First-principles data

Formula & Symmetry & System & Method & Remark & Smallest-magnitude principal value of the ¹⁷O hyperfine tensor [MHz] & Intermediate-magnitude principal value of the ¹⁷O hyperfine tensor [MHz] & Principal component of A(¹⁷O) with the largest absolute value [MHz] & Core-polarization contribution to the ¹⁷O isotropic hyperfine coupling constant [MHz] \\
\hline
wurtzite zinc oxide & P6$_{3}$mc, #186 & Cu–vacancy complex (Cu$_{\mathrm{Zn}}$–V$_{\mathrm{Zn}}$), charge -1, spin 1, about Cs symmetry, nucleus: O with 1 Cu at 1.93 Å and 3 Zn at 1.96 to 2.00 Å, 1.93 Å from the atom with the most spin & HSE06 & - & 1.16 & -7.14 & -13.6 & 6.34 \\
zircon-type hafnium silicate & - & Si monovacancy (V$_{\mathrm{Si}}$), charge -2, spin 1, about C2 symmetry, nucleus: O with 1 Si at 1.62 Å and 2 Hf at 2.25 to 2.27 Å, 2.22 Å from the atom with the most spin, mean of 2 alike & HSE06 & this charge is never the stable one & -32.5 & -32.7 & -53.2 & 4.98 \\